We ran BKS (force field) on low quartz (silica) (remark: doubtful) and found that its relative total energy (I-42d phase taken as zero) is -84.00 meV per atom. We ran PBE+D2 on MgIn2Se4 [Fd-3m] (remark: doubtful: it includes the strain energy of another functional's geometry) and found that its relative total energy (I-42d phase taken as zero) is 5.46 meV per atom. We ran AM05 on zinc germanium arsenide [No. 160] (remark: doubtful: it includes the strain energy of another functional's geometry) and found that its relative total energy (I-42d phase taken as zero) is 59.07 meV per atom. We ran r²SCAN on germanium disulfide [No. 137] (remark: doubtful: it includes the strain energy of another functional's geometry) and found that its relative total energy (I-42d phase taken as zero) is 32.62 meV per atom. When AgGaS2 [R3m] is calculated with PET-OMAD-S (machine-learned potential), the relative total energy (I-42d phase taken as zero) is 143.4 meV per atom. We ran PW91 on CuPt-ordered copper gallium sulfide (remark: doubtful: it includes the strain energy of another functional's geometry) and found that its relative total energy (I-42d phase taken as zero) is 176.5 meV per atom. We ran r2SCAN+D3(BJ) on CdSnAs2 [P-4m2] (remark: doubtful: it includes the strain energy of another functional's geometry) and found that its relative total energy (I-42d phase taken as zero) is 25.44 meV per atom. When InAlN2 [Pna21] is calculated with PET-OMAD-S (machine-learned potential), the relative total energy (I-42d phase taken as zero) is -17.05 meV per atom.